Calculated properties

Ba2ZrTiO6 [P4/mmm] / DFT (PBEsol) / formation energy from the elements: -3.29 eV atom⁻¹
CsNbS3 [Pm-3m] / DFT-LDA / formation energy from the elements: -1.16 eV atom⁻¹
TaWSSe3 [P3m1] / rev-vdW-DF2 (remark: doubtful: it includes the strain energy of another functional's geometry) / formation energy from the elements: -0.74 eV atom⁻¹
L12 TaRh3 / PET-OMat-S (machine-learned potential) / formation energy from the elements: -0.61 eV atom⁻¹
W2CoAg [Pmmm] / DFT (PBEsol) (remark: doubtful: it includes the strain energy of another functional's geometry) / formation energy from the elements: 0.45 eV atom⁻¹
CuAu-ordered Ga2SbAs / DFT (PBE) / formation energy from the elements: -0.23 eV atom⁻¹
Al4B4N7P [Pmm2] / DFT-LDA (remark: doubtful: it includes the strain energy of another functional's geometry) / formation energy from the elements: -0.86 eV atom⁻¹
ZrPt6Si6 [P6/mmm] / DFT (r2SCAN) / formation energy from the elements: -0.42 eV atom⁻¹
SnPbHf2O6 [Amm2] / SevenNet-0 (machine-learned potential) / formation energy from the elements: -2.60 eV atom⁻¹
RbSrI3 [Pnma] / PET-OMAD-S+D3(BJ) (machine-learned potential) (remark: doubtful: it relaxed to a cell whose proportions differ from the given one's by over 8%) / formation energy from the elements: -1.98 eV atom⁻¹
Sr2RuPbO6 [P4/mmm] / SevenNet-l3i5 (machine-learned potential) / formation energy from the elements: -1.64 eV atom⁻¹
NbWSi4 [Cmmm] / DFT (PBEsol) / formation energy from the elements: -0.52 eV atom⁻¹
Ni2PAs [C2/m] / MACE-MPA-0 (machine-learned potential) / formation energy from the elements: -0.35 eV atom⁻¹
C3Si5 [Cmm2] / DFT (PBEsol) / formation energy from the elements: 0.44 eV atom⁻¹
SrEuAl8 [Cmmm] / PET-OMat-S (machine-learned potential) / formation energy from the elements: -0.27 eV atom⁻¹
Hf2ZrCAs [R3m] / DFT (PBEsol) / formation energy from the elements: -0.68 eV atom⁻¹